Calculations on TlCaSeBr (space group R3m) with r²SCAN+rVV10 yield an exfoliation energy per unit area of 21.3 meV Å⁻², an exfoliation energy E_exf of 82 meV atom⁻¹, an E_exf (unrelaxed layer) of 26.5 meV Å⁻² and an exfoliation energy for a more favorable stacking order of 21.7 meV Å⁻².
With r²SCAN with HSE06 band edges, we obtain for an oxygen self-interstitial in monocalcium gallate (space group Pna21) a number of unpaired electrons per defect of charge +2 of 2, a number of unpaired electrons per defect of charge +1 of 1, a number of unpaired electrons per defect of charge 0 of 0.00, a number of unpaired electrons per defect of charge -1 of 1 and a number of unpaired electrons per defect of charge -2 of 0.00.